crystal  case  theory  remark  position of the +2/+1 level above the valence-band top of orthorhombic Hf0.5Zr0.5O2 [eV]
O vacancy near the interface of orthorhombic Hf0.5Zr0.5O2(100) on amorphous Al2O3  3.9 Å into the amorphous Al2O3 from interface 2, at a site bonded to 3 Al  HISS  one site in one model; a metastable level in HSE06; a nearby site is lower; a lower state of another sort isn't counted; includes a wider rearrangement of the stack; not converged with the cell's size; a lower structure may be missing; the same calculation in HSE06 missed its lab check  5.93